compound; symmetry; system; method; remark; result
ZnCd₅Se₃Te₃; #6; -; Stillinger-Weber (force field); -; bulk modulus 50 GPa
Ba₁₂Ni₄SiO₁₅; #5; -; DFT-HSE06; -; "computed widest gap near the Fermi level 1.367 eV; computed gap between filled and empty levels 1.367 eV; largest spin moment on one atom 1.539 μB"
Ca2CdSb2; Cmc21; (010) surface, 8.6 Å film; DFT-PBEsol; -; ionization potential 3.24 eV
Cu₂ZnGeTe₄; #82; Mn(Zn) center, 1 in 4; BEEF-vdW; doubtful: it includes the strain energy of another functional's geometry; substitution energy 0.48 eV